Computed values

PBEsol gives S4 Sc4 Se1 [P-1, No. 2] a density of states within about 0.4 eV of the Fermi level of 0.404 states/eV per atom.

WC predicts that the Pt3 Rh1(111) surface [Pm-3m, No. 221] (4.5 Å film) has a work function of 5.63 eV.

r2SCAN predicts that Sc8SnBi3 [I4mm] has a density of 6.279 g/cm³, a mean distance to the nearest neighbour of 3.009 Å, a lattice constant a of 6.067 Å, a lattice constant c of 15.88 Å, a mean distance from Sn to its 9 nearest neighbours of 3.056 Å and a mean distance from Bi to its 9 nearest neighbours of 3.085 Å.

PBEsol predicts that Al1 Cu1 Fe1 Ti1 [F-43m, No. 216] has a lattice constant a of 5.856 Å, a density of 6.423 g/cm³, a mean distance to the nearest neighbour of 2.536 Å and a shortest distance between two atoms of 2.536 Å.

HSE06 predicts that Al7 As2 P6 Si1 [Imm2, No. 44] (far pair) (remark: doubtful: it includes the strain energy of another functional's geometry) has an interaction energy of the pair (negative for attraction) of -0.162 eV.

HISS gives a neutral Cr-on-Ir antisite in CrIrAl2 [Fm-3m] (32-atom cell) a density of states within about 0.4 eV of the Fermi level of 0.157 states/eV per atom, a spin polarisation near the Fermi level of 7.24 %, a net spin moment of the cell of 26.48 μB and a largest spin moment on one atom of 3.534 μB.

HSE06 predicts that the Ag2 Cu1 Mg1(110) surface [Fm-3m, No. 225] (4.4 Å film) (remark: doubtful: the k-mesh, or the interpolation on it, may be too coarse) has a work function of 4.07 eV.

HSE06 predicts that the O1 Zn2 Zr3(001) surface [P4132, No. 213] (5.4 Å film) has a calculated band gap of 0.00 eV.

r2SCAN+SOC predicts that Hg substituting for In (site 1 of 7) in In11 Ti5 [P4mm, No. 99] (1 in 22) has a density of states within about 0.4 eV of the Fermi level of 0.520 states/eV per atom.

BLYP gives Ga4 La3 [Immm, No. 71] a density of states within about 0.4 eV of the Fermi level of 0.921 states/eV per atom.

EAM (force field) gives Fe4NiPt5Cu2 [I4/mmm] a transverse speed of sound in a polycrystal of 1.590 km/s and an elastic Debye temperature of 231.2 K.

r2SCAN+rVV10 predicts that Al1 N1 Zr2 [R-3m, No. 166] has a density of states within about 0.2 eV of the Fermi level of 0.358 states/eV per atom and a mean Fermi velocity of 4.982 10⁵ m/s.

MACE-MPA-0 (machine-learned potential) gives Au1 Fe2 Zr3 [P4/mmm, No. 123] an elastic constant C44 of 24.89 GPa, a Poisson's ratio (Hill average) of 0.376, a longitudinal speed of sound in a polycrystal of 4.438 km/s, a transverse speed of sound in a polycrystal of 1.976 km/s and an elastic Debye temperature of 255.8 K.

HSE06 predicts that the half-Heusler TiNiSb(110) surface (8.3 Å film) has a work function of 4.46 eV.

PBEsol gives H substituting for O (site 1 of 4) in Ba2 O3 Zn1 [C2/c, No. 15] (1 in 12) a substitution energy of 4.67 eV.

LDA gives the In1 S1 Se1 Zr1(11-20) surface [R3m, No. 160] (3.6 Å film) a work function of 4.36 eV.

PET-OMat-S (machine-learned potential) gives CoNi3Cu2 [Pmn21] a bulk modulus of 182 GPa.

mTASK gives Cs1 Pd1 Rb1 S2 [Imm2, No. 44] (remark: doubtful) a hole mass (harmonic mean over directions) of 1.465 m_e.

HSE06+D3 gives an atomically thin sheet of C2 F1 K1 O6 Pb2 [P63/mmc, No. 194] (2 layers) a cleavage energy of 0.42 J/m².

HSEsol predicts that the Fr2 Nb1 Rb1 Te4(100) surface [I-42m, No. 121] (13.8 Å film) (remark: doubtful: the cells may differ in a second way, such as a distortion that only some of them made, so their differences needn't come from the stated change) has an electron affinity of 3.48 eV.

GFN1-xTB (tight binding) predicts that Ge8 Ru1 Si7 [Cm, No. 8] (close pair) has an interaction energy of the pair (negative for attraction) of -0.081 eV.

r2SCAN predicts that Br substituting for Se (site 2 of 6) in Bi3 In1 Se6 [P21/m, No. 11] (1 in 24) has a lattice constant a of 12.48 Å, a lattice constant b of 4.215 Å, a lattice constant c of 12.67 Å, a mean distance from the doped site to its 4 nearest neighbours of 3.165 Å and a change in volume per atom of 0.584 %.

MS1 predicts that In substituting for Zn (site 3 of 4) in S1 Se5 Zn6 [Pmm2, No. 25] (1 in 24) (remark: doubtful: it includes the strain energy of another functional's geometry) has a substitution energy of 1.64 eV.

PET-OMat-S (machine-learned potential) predicts that Al11 Mn6 Tl1 [Amm2, No. 38] (middle pair) (remark: not the ground state) has an interaction energy of the pair (negative for attraction) of -0.207 eV.